Simulation summary

[PBE+D3(BJ)] Cl3 Rb1 Sr1 (space group Cmcm): formation energy = -2.43 eV per atom
[r²SCAN] ordered Ta0.5Nb0.5N (space group Cm), neutral Ta vacancy (V_Ta) (site 1 of 2), supercell size: 24 atoms: density of states within about 0.4 eV of the Fermi level = 0.194 states/eV per atom
[PBEsol] Au (space group Fm-3m), neutral C interstitial, 27-atom cell, from the pure elements: formation energy = 4.45 eV
[PBE] Pt5Ni3Ge2Si6 (space group Pm), neutral Si vacancy (site 6 of 6), 32-atom cell: density of states within about 0.4 eV of the Fermi level = 0.277 states/eV per atom